{"compound": "InGaZnO4", "space_group": "R3m", "system": "Hf substituting for Ga, 1 in 4", "method": "r2SCAN meta-GGA", "lattice parameter along the a axis [Å]": 3.359, "c [Å]": 26.07, "mean dopant–neighbour distance over the 5 closest atoms [Å]": 2.015, "relative variation of the volume per atom [%]": 4.160}
{"compound": "GeTe2", "space_group": "I-42d", "method": "DFT (PBEsol)", "lattice parameter along the a axis [Å]": 5.802, "c [Å]": 11.20, "crystallographic density Dx [g/cc]": 5.776, "mean nearest-neighbour (NN) spacing [Å]": 2.611, "shortest interatomic distance [Å]": 2.611}
{"compound": "Hg4SrZn3O8", "space_group": "R-3m", "method": "r2SCAN+D3(BJ)", "conduction-band effective mass [m₀]": 0.39}
{"compound": "Hf4Co2SnSb", "space_group": "P-1", "method": "r2SCAN+rVV10", "computed energy gap [eV]": 0.00}
{"compound": "Hf2Au3", "space_group": "I4/mmm", "system": "(110) surface, 7.3 Å film", "method": "r2SCAN meta-GGA", "mean nearest-neighbour (NN) spacing [Å]": 2.812, "separation of the film's two opposite outermost atomic planes [Å]": 5.156, "shortest interatomic distance [Å]": 2.785}
{"compound": "Cd4ZnSe2Te3", "space_group": "Imm2", "system": "neutral Cd vacancy (site 3 of 4), 30-atom cell, from the pure elements", "method": "PET-OMat-S (machine-learned potential)", "energy of formation [eV]": 2.26}
{"compound": "CdHgS2", "space_group": "I-42d", "method": "DFT (PBEsol)", "computed largest spacing between adjacent energy levels near the Fermi level [eV]": 0.211, "computed energy separation between the highest filled and lowest empty states [eV]": 0.211}
{"compound": "Ta3MoGa2C2", "space_group": "P3m1", "method": "DFT (PBEsol)", "electronic DOS in a window of about ±0.2 eV centered on the Fermi energy [states/eV per atom]": 0.428, "modulus of rigidity (Hill average) [GPa]": 114.8, "E_VRH [GPa]": 290.4, "second-order elastic constant C11 [GPa]": 334.6, "second-order elastic constant C12 [GPa]": 105.7, "second-order elastic constant C13 [GPa]": 167.8}
{"compound": "CsAg3Se2", "space_group": "C2/m", "system": "(100) surface plane, 22.8 Å thick film", "method": "TASK", "E_vac − E_VBM [eV]": 3.58}
{"compound": "Ga3Al3P5Sb", "space_group": "P3m1", "system": "substitutional silicon impurity at the aluminum site (site 1 of 3), site fraction 1/9", "method": "GAM", "substitution energy [eV]": 0.93}
{"compound": "Mo5Pt4", "space_group": "I4/mmm", "system": "(110) surface, 11.8 Å film", "method": "MEAM (force field)", "E_surf [J/m^2]": 2.36}
{"compound": "ordered PtS0.8Se0.6Te0.6", "space_group": "P3m1", "system": "neutral tellurium-site vacancy (site 2 of 3), supercell size: 45 atoms, reference: pure elements", "method": "rVV10", "energy of formation [eV]": 1.60}